Ca on Ga's site in zinc-blende GaAs (F-43m) (charge -1) was studied in HSE (remark: from a small supercell, whose images affect the defect strongly), where its direction-independent on-site spring constant k of calcium equals 8.0 eV/Å².

Within GGA-PBEsol, Ca<sub>In</sub> in indium monophosphide (InP) (charge state -1) is found to have a direction-independent on-site spring constant k of calcium of 6.8 eV/Å².

Within r²SCAN, Ca<sub>Si</sub> in elemental silicon (Si) (q = +1, S = 1/2, Ca displaced from the lattice site) (remark: rough, as its spin state depends on the k-points; rough, as an atom is too loosely held to be harmonic; its structure depends on the supercell's size) is found to have a smallest eigenvalue of the on-site force-constant matrix of Ca of 2.0 eV/Å², an on-site IFC of Ca (intermediate axis) of 4.0 eV/Å² and a largest eigenvalue of the on-site force-constant matrix of Ca of 8.3 eV/Å².

Within r²SCAN, Ca<sub>Si</sub> in 4H-carborundum (4H, Si(k) site, charge state +1, 3 unpaired electrons) is found to have a smallest eigenvalue of the on-site force-constant matrix of Ca of 9.5 eV/Å², an on-site IFC of Ca (intermediate axis) of 13.0 eV/Å² and a largest eigenvalue of the on-site force-constant matrix of Ca of 13.2 eV/Å².

Ca<sub>Si</sub> in zinc-blende GeSi (modeled as ordered, uncharged defect, with off-centering of the calcium atom) was studied in HSE (remark: rough, as its electronic state depends on the k-points; rough, as it relaxed to another structure than r2SCAN's; that move may be an artifact of one k-point; rough, as its distortion may be an artifact of one k-point), where its smallest eigenvalue of the on-site force-constant matrix of Ca equals 3.2 eV/Å², its on-site IFC of Ca (intermediate axis) equals 3.3 eV/Å² and its largest eigenvalue of the on-site force-constant matrix of Ca equals 8.3 eV/Å².